- InGaZnO4 quenched into the amorphous state at 270 K ps⁻¹, O atom (neighbours Ga at 1.77 Å (which has 4 O), Ga at 1.79 Å (4 O); 2.89 Å from the defect) at an O vacancy holding one H (charge -1; as H on metal; the missing O was bonded to 2 In and 2 Ga; nearest metals Ga at 1.8 Å, Ga at 2.3 Å, In at 2.5 Å, Zn at 3.4 Å and In at 3.5 Å): HSE06 on r²SCAN geometries (remark: such values missed their lab check; a learned potential made the glass; the structure isn't a minimum in HSE06; it may ionize in a larger cell; metals trap two of the electrons, and in HSE06 such forms are almost never as stable as charge +1; includes a lasting rearrangement of the glass) quadrupole coupling C_Q of ¹⁷O -6.15 MHz, field-gradient asymmetry η 0.33